1. Cs2U2O7 (C2/m), (001) in-plane biaxial strain of +1.5%: PBEsol lowest zone-centre optic mode frequency (negative when imaginary) 38.61 cm⁻¹, mean electronic dielectric constant ε∞ 4.055, long-wavelength index of refraction (isotropic average) 2.014
2. V15Nb (Cmmm): PET-OMat-S (machine-learned potential) volume per atom 14 Å³ per atom
3. ordered Zn0.5Hg0.5S0.75Te0.25 (R3m): PET-MAD-S 1.6 (machine-learned potential) G_Hill 18.41 GPa, aggregate Young's modulus Y (VRH) 49.77 GPa, stiffness matrix element C11 82.38 GPa, stiffness matrix element C12 41.69 GPa, stiffness matrix element C13 39.63 GPa, stiffness matrix element C33 98.36 GPa
4. Ti4InAs3 (P63/mmc): r2SCAN volume per atom 18 Å³ per atom
5. full-Heusler TiFe2Ge: PBEsol G_Hill 137.5 GPa, aggregate Young's modulus Y (VRH) 345.5 GPa, stiffness matrix element C11 416.5 GPa, stiffness matrix element C12 146.1 GPa, stiffness matrix element C44 139.1 GPa, Voigt-Reuss-Hill Poisson ratio ν_VRH 0.256
6. Sr2LuInTe4 (Imma), C2/m configuration, 46% heteroatomic pairs: HSE06 calculated energy gap 0.6 eV
7. Sn2Pb2HgS5 (Cm): PET-OMat-S (machine-learned potential) (remark: without LO-TO splitting) highest Γ-point phonon frequency 223 cm⁻¹
8. Zr2TaSb (P4/mmm): PET-OMat-S (machine-learned potential) stiffness matrix element C44 50.63 GPa, Voigt-Reuss-Hill Poisson ratio ν_VRH 0.317, longitudinal sound velocity vl (polycrystalline) 4.469 km s⁻¹, S-wave velocity of the polycrystalline material 2.312 km s⁻¹, ΘD (elastic) 278.6 K
9. SrAg2Te2 (C2/c): PBEsol (remark: doubtful) hole eff. mass (directional harmonic avg.) 0.381 m0
10. TiGa7 (Fm-3m), biaxially strained by +1% in the (001) plane, cell otherwise fixed: HSEsol calculated energy gap 0.0 eV
11. Hf3Sn3S2Se10 (Cm): rev-vdW-DF2 DOS near EF (about ±0.4 eV) 0.327 states/eV per atom
12. Ag2O3 (Fdd2): PBEsol calculated minimum vertical band gap 0.616 eV